crystal & space group & method & elastic modulus c11 [GPa] & elastic modulus c12 [GPa] & elastic modulus c13 [GPa] & elastic modulus c33 [GPa] & elastic modulus c44 [GPa] \\
\hline
GaNbTiC & P6_3mc & DFT (r2SCAN) & 328 & 100 & 104 & 288 & 129 \\